First-principles data

* wurtzite AlN with Mg on 25% of the cation sites and Hf on 25% of the cation sites, with the dopants filling whole columns along c, stress-free, Al24Mg12Hf12N48 cell: r2SCAN open-circuit LA velocity along c, v$_{L}$^D 6.93 km s⁻¹
* wurtzite AlN with In on 8.33% of the cation sites and Gd on 8.33% of the cation sites, stress-free, one quasi-random Al40In4Gd4N48 cell: HSE06 open-circuit LA velocity along c, v$_{L}$^D 8.99 km s⁻¹
* wurtzite GaN alloyed with Sr and Zr at 8.33% and 8.33% of the cation sites, respectively, fully relaxed, single Ga$_{40}$Sr$_{4}$Zr$_{4}$N$_{48}$ SQS: r2SCAN (remark: not checked against measurements) open-circuit LA velocity along c, v$_{L}$^D 7.13 km s⁻¹
* wurtzite GaN alloyed with Mg and W at 12.5% and 4.17% of the cation sites, respectively, fully relaxed, single Ga$_{40}$Mg$_{6}$W$_{2}$N$_{48}$ SQS: r2SCAN (remark: not checked against measurements) open-circuit LA velocity along c, v$_{L}$^D 7.49 km s⁻¹